hexagonal KSe (dipotassium diselenide) (P63/mmc) by PET-OMat-S (machine-learned potential) (remark: without LO-TO splitting) => highest phonon wavenumber at q = 0 (without LO–TO splitting) 246 cm⁻¹
orthorhombic copper metagermanate, ε_[010] = -1%, uniaxial by r²SCAN+D3(BJ) (remark: not the ground state) => net spin moment 0.20 μB per atom
tetragonal As2 Si1 Sr1 (I-42d) by AM05 => computed lowest direct bandgap 1.162 eV
tetragonal Al1 Cu1 Pt2 (I4/mmm) by RPA@r²SCAN => heat of formation -0.74 eV/atom
triclinic Ag4 O3 S3 (P1), under 2.5 GPa by M11 (remark: doubtful) => computed band gap Eg 4.96 eV
cubic Mg1 Pd1 Pt6 (Fm-3m) by HSE06 => mean atomic volume 15.0 A^3/atom
TiWCoCu (Pmmm) by r²SCAN (remark: without LO-TO splitting) => highest phonon wavenumber at q = 0 (without LO–TO splitting) 335 cm⁻¹
CaRuPdIn (F-43m) by r²SCAN => mass per unit volume 8.313 g cm⁻³, average distance from each atom to its closest neighbor 2.865 Å, a 6.616 Å, ⟨dNN⟩ (Ca site, 8-fold coordination) 2.865 Å